DFT results

Y11ThTa3TcO28 [P2] was studied in HSE, where its calculated energy gap equals 3.7 eV.
Mg3Mo2Al18 [Fd-3m] was studied in r²SCAN, where its bulk modulus B equals 98 GPa.
Within r²SCAN, Hf4CN3 [Pm-3m] is found to have a V/N of 12 Å3/atom.
LiSrGaN2 [P2_1/c] was studied in r2SCAN+U ΔSCF, scaled to measurement, where its predicted lowest Ce³⁺ 4f → 5d excitation energy equals 2.11 eV.
NaCuSe (100) [Pnma] was studied in the study of adsorption in HSE06 (starting from r2SCAN's structures), where its ΔE_ads(CO) at the HSE06 level equals -0.18 eV.
TlSi3P2 [C2/m] was studied in r2SCAN+rVV10, where its enthalpy of formation equals -0.1 eV atom⁻¹.
Within r²SCAN, Ti25N26 (0001) [R-3m] is found to have a H2O adsorption energy ΔE_ads in the molecular state from r2SCAN of -0.13 eV.
Within the study of adsorption in HSE06 (starting from r2SCAN's structures), CuZn2AlS4 (101) [I-42m] (slab: large) is found to have a ΔE_ads(CO) at the HSE06 level of -0.63 eV.
Ta3V3C [Fd-3m] was studied in r²SCAN, where its mass density equals 11.79 g/cm^3, its E_hull (compound itself excluded from the hull) equals 22 meV/atom, its cohesive energy of the solid equals 6.85 eV atom⁻¹ and its N(EF) equals 0.85 per eV per atom.
Within r²SCAN, PbAl2O4 [Pna21] is found to have a magnetic moment of 0.0 Bohr magnetons per atom.
Rb6Mo2O9 [Fm-3m] was studied in r²SCAN, where its magnetic moment equals 0.0 Bohr magnetons per atom.
Li2BaGeTe4 [I-42m] was studied in the study of doping limits (r2SCAN+rVV10, against HSE06's band edges), where its p-type dopability limit above the valence band edge equals -0.05 eV and its n-type doping limit below the CBM equals -0.25 eV.